DFT (r2SCAN) gives Y3Ge6N11 (P4bm) a formation energy from the elements of -0.7 eV/atom.
DFT (r2SCAN) gives brannerite-type CdV2O6 (C2/m) a formation energy from the elements of -2.3 eV/atom.
r²SCAN+rVV10 gives ordered Sc<sub>2</sub>Te<sub>2.5</sub>S<sub>0.5</sub> (#12) a formation energy from the elements of -1.5 eV/atom.
DFT (r2SCAN) gives ZrPtGe (F-43m) a formation energy from the elements of -1.1 eV/atom.
r²SCAN+U predicts that NiSnTeO6 (P-31c) has a formation energy from the elements of -1.5 eV/atom.
DFT (r2SCAN) predicts that RhSe2 (Pnma) has a formation energy from the elements of -0.5 eV/atom.
DFT (r2SCAN) predicts that KLiZnO<sub>2</sub> (#12) has a formation energy from the elements of -1.7 eV/atom.
r²SCAN+U gives BiFePtO6 (P-31c) a formation energy from the elements of -1.1 eV/atom.